According to HSE06-D3(BJ)//r²SCAN+rVV10, the reaction O-H* + BCl3 + H2O → O-BCl2* + HCl + H2O (first ligand exchange) on hydroxylated α-cristobalite SiO₂(101) (single silanols, 4.9 OH/nm²) (computational cell spanning 1.63 nm^2) (remark: r2SCAN+rVV10 missed its lab check on barriers) has a reaction barrier measured from an intermediate of 0.56 eV, a ΔETS (vs. separated reactants) of -1.42 eV, an Eb,rev from an intermediate state of 0.48 eV and an effective barrier with desorption included (largest climb from any state to a later one along the reaction path) of 1.30 eV.